Calculated properties

Task: estimate the HSE06 result for a near-interface O vacancy in SiO2/4H-SiC(11-20) (4.9 Å into the amorphous SiO2 from interface 1, at a site bonded to 2 Si) (remark: one site in one model; shallow levels aren't counted).
Answer: q(E_F = E_VBM), 4H-SiC 2 e and stable charge state at the CBM of 4H-SiC 0.00 e